| Formula | Space group | Method | Remark | Energy relative to the composition-weighted average of Cs3AuO and Cs3AgO in their P63/mmc forms [meV atom⁻¹] |
|---|---|---|---|---|
| Cs6AgAuO2 | #187 | HSE06 | doubtful: it includes the strain energy of another functional's geometry | 1.786 |